With HSE, we obtain for a F–S defect pair (Fᵢ–S_{Ge}) in germanium (lowest-energy configuration for each charge state) (remark: a charge isn't stable at this strain) a ΔE^f (q = -1, EF = Ev, hydrostatic, ΔV/V0 = +1.5%) of -83 meV and a strain-induced shift in formation energy for the lowest-energy defect orientation, uniaxial stress along [110], +1% strain, q = -1, EF = E_VBM of -114 meV.